Simulation summary

With r2SCAN+D3(BJ), we obtain for CsRb₂I₃ in P3̄m1 an enthalpy of mixing ΔH_mix from the Pm3̄m end members CsI and RbI of 6.264 meV atom⁻¹.